DFT results

HSE06-D3(BJ)//r2SCAN+rVV10 predicts that the reaction Ga* + 3 F* + 3 CH4(g) → Ga vacancy + Ga(CH3)3(g) + 3 HF(g) at a top Ga atom (originally bonded to 6 F) on GaF3(01-12) at its sixfold site (2.01 nm² cell) (remark: r2SCAN+rVV10 missed its lab check on which materials etch) has an overall energy of reaction per atom etched of 6.80 eV.